{"formula": "Sc₂YN₃", "sg": "P-3m1, #164", "case": "-2% (10-10) biaxial strain", "xc": "PBEsol", "volume [Å³ per atom]": 12}
{"formula": "TiHfPb₂O₆", "sg": "Pmm2, #25", "case": "-0.5% (001) biaxial strain", "xc": "PBE", "volume [Å³ per atom]": 14}